Simulation summary

Compound; Symmetry; System; Functional; Remark; Result
niobium selenide (Nb2Se9); C2/c; -; HSE06+D3(BJ); -; "calculated widest gap near the Fermi level 1.423 eV; calculated gap between filled and empty levels 1.423 eV"
indium gallium aluminum antimonide (In2GaAlSb4); P-4m2; substitutional Tl on the In site (Tl_In) (site 2 of 3), 1 in 8; MACE-MPA-0 (machine-learned potential); -; substitution energy 0.53 eV
zirconium tantalum carbide (ZrTaC2); Pmmn; (010) surface plane, 4.6 Å film; r²SCAN; -; surface energy 1.81 J/m²
intermetallic SrAg6Zn6; C2/m; neutral interstitial Ag (Ag_i), 26-atom cell, from the pure elements; rev-vdW-DF2; doubtful: it includes the strain energy of another functional's geometry; formation energy 2.01 eV
LaPd2GeSb (110) surface; P4/nmm; 6.7 Å film; HSE12; doubtful: it includes the strain energy of another functional's geometry; surface energy 1.21 J/m²
In4AlP4Sb; I-4m2; -; GGA-PBEsol; -; bulk modulus 64 GPa
cesium gold bromide (Cs2AuBr7); I4/mmm; (100) surface plane, 4.0 Å film; r²SCAN; -; electron affinity 5.15 eV
intermetallic Ag2In3 (100) surface; C2/m; 9.0 Å film; r²SCAN; -; density of states within about 0.2 eV of the Fermi level 0.424 states/eV per atom